DFT results

[r2SCAN] Ni3Sb [P63/mmc]: elastic stiffness c33 = 287.1 GPa, elastic stiffness c44 = 52.09 GPa, Poisson's ratio νH in the Hill approximation = 0.347, polycrystalline longitudinal sound velocity = 5.246 km/s, speed of sound (shear waves, polycrystal) = 2.538 km/s, Debye temperature (elastic) = 365.3 K
[r2SCAN] Ru8Ga [I4/mmm], on the lattice of Cu8Ga: elastic stiffness c33 = 811.0 GPa, elastic stiffness c44 = 330.9 GPa, Poisson's ratio νH in the Hill approximation = 0.306, polycrystalline longitudinal sound velocity = 8.131 km/s, speed of sound (shear waves, polycrystal) = 4.297 km/s, Debye temperature (elastic) = 629.0 K